We ran binary-encounter-Bethe (BEB) theory on G0W0 levels//ωB97X-D3(BJ) on gaseous SeF2 (name: selenium difluoride) (remark: not checked against measurements) and found that its electron-impact ionisation rate coefficient for Maxwellian electrons at kT = 2 eV is 1.2e-16 m³/s, its electron-impact ionisation rate coefficient for Maxwellian electrons at kT = 3 eV is 9.5e-16 m³/s, its electron-impact ionisation rate coefficient for Maxwellian electrons at kT = 5 eV is 6.2e-15 m³/s and its electron-impact ionisation rate coefficient for Maxwellian electrons at kT = 10 eV is 3.5e-14 m³/s. When gaseous Te(NHMe)2 (name: bis(methylamido)tellurium) is calculated with binary-encounter-Bethe (BEB) theory on G0W0 levels//ωB97X-D3(BJ) (remark: not checked against measurements), the electron-impact ionisation rate coefficient for Maxwellian electrons at kT = 2 eV is 1.1e-15 m³/s, the electron-impact ionisation rate coefficient for Maxwellian electrons at kT = 3 eV is 6.4e-15 m³/s, the electron-impact ionisation rate coefficient for Maxwellian electrons at kT = 5 eV is 3.2e-14 m³/s and the electron-impact ionisation rate coefficient for Maxwellian electrons at kT = 10 eV is 1.4e-13 m³/s. When gaseous Hdmpd (name: 2,4-dimethyl-1,3-pentadiene) is calculated with binary-encounter-Bethe (BEB) theory on G0W0 levels//ωB97X-D3(BJ) (remark: not checked against measurements), the electron-impact ionisation rate coefficient for Maxwellian electrons at kT = 2 eV is 5.4e-16 m³/s, the electron-impact ionisation rate coefficient for Maxwellian electrons at kT = 3 eV is 4.1e-15 m³/s, the electron-impact ionisation rate coefficient for Maxwellian electrons at kT = 5 eV is 2.6e-14 m³/s and the electron-impact ionisation rate coefficient for Maxwellian electrons at kT = 10 eV is 1.3e-13 m³/s. When gaseous Ru(vtms)(CO)4 (name: tetracarbonyl(vinyltrimethylsilane)ruthenium) is calculated with binary-encounter-Bethe (BEB) theory on G0W0 levels//ωB97X-D3(BJ) (remark: not checked against measurements), the electron-impact ionisation rate coefficient for Maxwellian electrons at kT = 2 eV is 1.1e-15 m³/s, the electron-impact ionisation rate coefficient for Maxwellian electrons at kT = 3 eV is 7.9e-15 m³/s, the electron-impact ionisation rate coefficient for Maxwellian electrons at kT = 5 eV is 4.8e-14 m³/s and the electron-impact ionisation rate coefficient for Maxwellian electrons at kT = 10 eV is 2.5e-13 m³/s.